ordered In0.5Sc0.5N (P3m1, No. 156), with the lattice vectors of InGaN2 | DFT-PBEsol | lowest optical phonon at the zone centre (negative if imaginary): 91.69 cm⁻¹
InGaSeTe (R3m), -1.5% biaxial strain in the (0001) plane | PET-OMAD-S+D3(BJ) (machine-learned potential) | lowest optical phonon at the zone centre (negative if imaginary): 33.74 cm⁻¹
Ga1 In1 Mg1 O4 (R3m, No. 160), with the lattice vectors of CdInGaO4 | DFT-PBEsol | lowest optical phonon at the zone centre (negative if imaginary): 92.50 cm⁻¹
Ca2 O6 Ru1 Zr1 (Fm-3m, No. 225) | SevenNet-0 (machine-learned potential) | lowest optical phonon at the zone centre (negative if imaginary): -230.8 cm⁻¹
tetragonal SrC2, uniaxial ε_[110] = +3%, ε⊥ = 0 | DFT-PBE | lowest optical phonon at the zone centre (negative if imaginary): 140.5 cm⁻¹
Cd2SSe (P4/mmm), -0.8% uniaxial strain along [001] | PBEsol+D3 | lowest optical phonon at the zone centre (negative if imaginary): 35.59 cm⁻¹
CuAu-ordered Ga0.5In0.5Sb, at 1.5 GPa | r2SCAN+rVV10 | lowest optical phonon at the zone centre (negative if imaginary): 40.61 cm⁻¹
ordered Ge0.75Si0.25 (P-6m2, No. 187) | PET-OMat-S (machine-learned potential) | lowest optical phonon at the zone centre (negative if imaginary): 51.69 cm⁻¹
F1 H3 Na4 (P4/mmm, No. 123), +0.75% [110]/[001] shear strain | DFT-PBEsol | lowest optical phonon at the zone centre (negative if imaginary): 100.8 cm⁻¹
Gd2 O3 (P-3m1, No. 164), with the lattice vectors of Y2O3 | MACE-MPA-0 (machine-learned potential) | lowest optical phonon at the zone centre (negative if imaginary): 99.45 cm⁻¹
ε-FeSi (P213), -1% biaxial strain in the (111) plane | PET-MAD-S 1.6 (machine-learned potential) | lowest optical phonon at the zone centre (negative if imaginary): 208.1 cm⁻¹
Sc3InAl2N6 (P4mm), -0.8% biaxial strain in the (001) plane | PET-MAD-S 1.6 (machine-learned potential) | lowest optical phonon at the zone centre (negative if imaginary): -39.68 cm⁻¹
Sn2CO2, sheet, +3% biaxial strain in its plane | WC | lowest optical phonon at the zone centre (negative if imaginary): 112.5 cm⁻¹
Ba1 Ge1 Mg1 (F-43m, No. 216) | DFT (r2SCAN) | lowest optical phonon at the zone centre (negative if imaginary): 145.7 cm⁻¹
ordered Al0.75In0.25As (P-43m, No. 215) | DFT (LDA) | lowest optical phonon at the zone centre (negative if imaginary): 69.13 cm⁻¹
InGaSSe (P-6m2) | PBE+D3(BJ) | lowest optical phonon at the zone centre (negative if imaginary): 18.36 cm⁻¹